First-principles data

Sr3Pm2UP6 [C2/m] by r2SCAN+rVV10 (remark: 4f levels left out) => calculated E_gap 0.76 eV
Heusler ScPd2Sn [Fm-3m] by DFT-r2SCAN => Sn 5p electron count per atom (filled states) 3.1, occupied Sn 5p band center relative to the Fermi level -3.43 eV
GeTe2 [C2/c] by r2SCAN+rVV10 (remark: elastically unstable) => 46 component of the elastic stiffness tensor in Voigt notation 7.5 GPa
RuTlF5 [#15] by DFT-r2SCAN => Tl 6s electron count per atom (filled states) 1.9, band center ε_6s − E_VBM of occupied Tl states -2.76 eV, Tl 6p electron count per atom (filled states) 0.4, band center ε_6p − E_VBM of occupied Tl states -4.56 eV, Ru 4d electron count per atom (filled states) 5.6, band center ε_4d − E_VBM of occupied Ru states -3.85 eV